Simulation summary

## Rb3SbF6 (R3, rhombohedral)
PBEsol results
calculated lowest direct band-gap energy E_dir: 4.327 eV

## Mg2SiO4 (magnesium orthosilicate) (C2/m, monoclinic)
LDA results
ΔEf: -3.10 eV atom⁻¹
experimental value: Mg2SiO4 (olivine, Pnma): formation enthalpy -508.2 kcal/mol (298 K)

## ReCo2Ge (Fm-3m)
r²SCAN results
magnetization M: 1.23 μB per atom

## Cr6PdGa (Pm-3)
PBEsol+SOC results
DOS within ~0.2 eV of EF: 0.954 states/eV per atom

## Hf3NiN (Cmcm, orthorhombic)
HSE06 results
DOS within ~0.2 eV of EF: 0.330 states/eV per atom

## Sr2CoZnO2Te2 (P3m1, trigonal)
PBEsol results
DOS within ~0.2 eV of EF: 0.303 states/eV per atom
spin polarisation near the Fermi level: -61.66 %
highest spin magnetic moment among all atomic sites: 1.943 μB

## Li3TaO4 (lithium orthotantalate) (Pmn2_1, orthorhombic), under 2.5 GPa pressure
GLLB-SC results
remark: doubtful
harmonic average of the effective mass of holes over crystal directions: 2.494 m0

## Zr6NiSn2 (P-62m, hexagonal)
SevenNet-l3i5 (machine-learned potential) results
volume: 21.7 A^3/atom

## Cs2UBr6 (cesium hexabromouranate(IV)) (Fm-3m, cubic)
HSE06 results
volume: 40.9 A^3/atom

## B2 rhodium aluminide, (001) in-plane biaxial strain of -1.5%
AM05 results
DOS within ~0.2 eV of EF: 0.313 states/eV per atom
average Fermi velocity: 5.272 10⁵ m/s
energy relative to the unstrained structure: 6.373 meV per atom
average in-plane stress (tensile positive): -4.629 GPa

## V11Co (Immm, orthorhombic)
PBEsol results
DOS within ~0.4 eV of EF: 1.262 states/eV per atom
isotropic shear modulus μ (Hill approximation): 49.97 GPa
Young's modulus (Voigt–Reuss–Hill average): 138.7 GPa
ν_VRH: 0.388
longitudinal wave speed cL in a polycrystal: 6.326 km s⁻¹
transverse acoustic velocity vT in polycrystalline form: 2.711 km s⁻¹

## CuInOTe (P4/nmm, tetragonal)
r²SCAN results
volume: 18.4 A^3/atom